Simulation summary

crystal & case & method & QTAIM charge of the reacting Ti atom at the transition state [e] & QTAIM charge of the reacting W atom at the transition state [e] & QTAIM charge of the reacting Cl atom at the transition state [e] \\
\hline
clean TiN(100) & reaction WCl5 → WCl4* + Cl* at a full inhibitor layer of acetylacetone (enol) (bound by Hacac → C5H7O2* + ½ H2; 3.4 per nm²), 1.78 nm² periodic slab model & r²SCAN+rVV10 & 1.95 & 1.98 & -0.66 \\